Computed values

- TiAu2 (I4/mmm), +1.5% biaxial strain in the (110) plane, other dimensions held: DFT-PBEsol density of states within about 0.2 eV of the Fermi energy 0.621 states/eV per atom, mean magnitude of the group velocity on the Fermi surface 2.172 10⁵ m/s, spin polarization P close to the Fermi level 36.51 %, highest spin moment of any atom 0.237 Bohr magnetons, average in-plane stress (σxx + σyy)/2 (tensile > 0) 5.953 GPa
- Ca6Al2O (#225), keeping the Ca6In2O lattice: vdW-DF3-opt1 density of states within about 0.2 eV of the Fermi energy 1.095 states/eV per atom
- K2Tl3 (#139): DFT-PBEsol (remark: doubtful) density of states within about 0.2 eV of the Fermi energy 0.300 states/eV per atom
- Ni2InSn2 (#156): DFT-PBEsol density of states within about 0.2 eV of the Fermi energy 0.523 states/eV per atom